Task: estimate the PBEsol on HSE06 geometries result for the O_i–B_Si center in 4H-SiC (space group P63mc, no. 186) (4H polytype, charge 0, spin 1/2, on the hexagonal site of Si, about C1 symmetry, nucleus: C with 3 Si at 1.82 to 1.86 Å, with the most spin).
Answer: A_iso(¹³C) 68.5 MHz, anisotropic ¹³C HFC A_aniso (A∥ = A_iso + 2A_aniso) 55.5 MHz and net spin within the atom's Voronoi cell 0.596 electrons

Task: estimate the r2SCAN+rVV10 result for an isolated slab of 4 cation layers cleaved from bulk rutile SnO2 (P42/mnm) along the (110) plane (bare slab subjected to a biaxial strain of -2%) (remark: not checked against measurements; the k-mesh can miss a band edge).
Answer: electron affinity E_vac − E_C (bulk E_C, avg. of both faces) 6.47 eV

Task: estimate the HSE06-D3(BJ)//r2SCAN+rVV10 with a ωB97M-V cluster correction result for the etch step (*O)3SiCl + HCl(g) → (*O)2SiCl2 + *OH (HCl breaking the Si-O back bond) on α-cristobalite SiO2(101) with 4.9 single silanols per nm² (1.63 nm² cell) (remark: r2SCAN+rVV10 missed its lab check on barriers).
Answer: activation energy E_a with respect to the adsorbed reactant state 1.76 eV, E(TS) − E(separated reactants) 1.41 eV and activation energy of the reverse reaction 0.49 eV

Task: estimate the ωB97M-V//ωB97X-D3(BJ) result for the gas-phase dissociation MgMe(NH2)⁺ → MgMe + NH2⁺ (remark: not checked against measurements).
Answer: dissociation energy (T = 0 K) 6.38 eV

Task: estimate the r2SCAN-D4//ωB97X-D3(BJ) result for an intermediate of the gas-phase ligand exchange Cu(Me-amd) + AlCl3 → CuCl + Al(Me-amd)Cl2 (singlet, with both the old and the new bonds; Me-amd: N,N'-dimethylacetamidinate) (remark: not checked against measurements).
Answer: enthalpy at 298 K with respect to the infinitely separated reactants -309.5 kJ/mol

Task: estimate the r2SCAN meta-GGA result for clean, flat face-centered cubic Al(111) surface (in-plane cell area 111 Å²) (remark: not checked against measurements).
Answer: k∥-conserving fraction of electron reflection 1 and electron interband reflection coefficient 0.03

Q: What does PBE0-D3(BJ) on r2SCAN+rVV10 geometries give for the reaction Al-O + HF → Al-F + H-O of one molecule with one Al-O bond in amorphous Zr2Al2O7 (at one 1.84 Å bond picked for a low transition state, with the attacked Al bonded to 5 O, and the leaving O to 2 Al and 1 Zr at angles of 99° and 106° to the bond) (remark: the same calculation in r2SCAN+rVV10 missed its lab check on reaction energies; a learned potential made the glass; other bonds change too; the search is unsure in glasses with a metal; the molecule falls apart with no barrier; the attacked bond doesn't fully break)?
A: The ΔE_rxn (vs. free molecule + empty glass, negative = favourable) is -1.08 eV.

Task: estimate the HSE06 hybrid DFT result for Sn on Ga's site with added F near the interface of amorphous Al2O3 on amorphous InGaZnO4 (6.9 Å into the amorphous InGaZnO4 from interface 1) (remark: one site in one model; shallow levels aren't counted; includes a wider rearrangement of the stack).
Answer: Fermi-level-independent charge state in the band gap of amorphous InGaZnO4 0.00 e

Task: estimate the HSE06+rVV10 on r2SCAN+rVV10 geometries result for one lead atom on an unsupported, defect-free hexagonal bilayer of SiO2 (remark: the same calculation in r2SCAN+rVV10 missed its lab check).
Answer: E_b at the lowest-energy site, relative to the free atom (positive = bound) 0.28 eV and transition-state energy for penetration relative to the free atom 1.64 eV

Q: What does r2SCAN+rVV10 give for zinc blende AlN with Zn on 25% of the cation sites and Zr on 25% of the cation sites (stress-free, one quasi-random Al24Zn12Zr12N48 cell) (remark: not checked against measurements)?
A: The a-axis lattice parameter is 4.570 Å.

Task: estimate the PW6B95-D3(BJ)//ωB97X-D3(BJ) result for the gas-phase reaction Hf(N(CH3)2)3Cp + cyclo[NHSiH2NHSiH2] → Hf(cyclo[NSiH2NHSiH2])(N(CH3)2)3 + CpH (second reactant: a molecular model of a silazane ring of two Si; surface modeled: silicon nitride) (remark: not checked against measurements; a structure keeps a stray imaginary mode).
Answer: Δ_rH(298 K) 54.1 kJ/mol

Task: estimate the r2SCAN meta-GGA result for RuAl (CsCl prototype) with Al replaced by Zn at the Σ5 [001](310) STGB (3.55 solutes per nm² of boundary).
Answer: minimum Zn-Ru internuclear distance 2.54 Å, minimum Zn-Al internuclear distance 2.56 Å, shortest Zn–Zn interatomic distance 2.98 Å, Bader charge of the Zn solute 0.10 e and grain boundary expansion relative to the clean boundary, measured along the boundary normal -0.01 Å

Q: What does r2SCAN+rVV10 give for InGaZnO4 (amorphous, initially bare) after 2-for-1 substitution of F for O at 0.9 O sites per square nanometer (periodic surface cell, 1.16 nm² in area) (remark: one patch of a glass that a learned potential made)?
A: The ΔV_vac relative to the unmodified surface, referenced to the bulk-like potential in the slab interior is -0.39 eV.

Task: estimate the r2SCAN meta-GGA result for sodium impurity atoms dissolved in WSi2 (space group I4/mmm, no. 139) (element-rich limits at μ_i = μ_i(pure element) or where a vacancy formation energy reaches zero, other compounds neglected) (remark: this method missed its lab check; may not be converged with the cell's size; this route is in doubt).
Answer: activation energy for Si-vacancy-mediated diffusion at equilibrium under W-rich conditions, referenced to the most stable site 2.71 eV and equilibrium activation energy for diffusion by the Si vacancy mechanism, relative to its most stable site (Si-rich limit) 3.17 eV

Task: estimate the RPBE result for a coherently strained Pd monolayer on Cu(100) (remark: the added element's arrangement is assumed).
Answer: WF 4.9 eV

Q: What does r2SCAN meta-GGA give for interstitial Ag (Ag_i) diffusion in diamond-cubic Ge (space group Fd-3m, no. 227) (path: the lowest for long-range travel, charge +1) (remark: this method missed its lab check)?
A: The E_m(ΔV/V_0 = -1.5%, hydrostatic strain) is 0.262 eV, the E_m(ΔV/V_0 = +1.5%, hydrostatic strain) is 0.217 eV, the activation energy for migration in the most favorable orientation, (001) biaxial strain of -2% is 0.283 eV, the activation energy for migration in the most favorable orientation, (001) biaxial strain of +2% is 0.206 eV, the E_m under [110] uniaxial stress at -1% strain (most favourable orientation) is 0.233 eV and the E_m under [110] uniaxial stress at +1% strain (most favourable orientation) is 0.216 eV.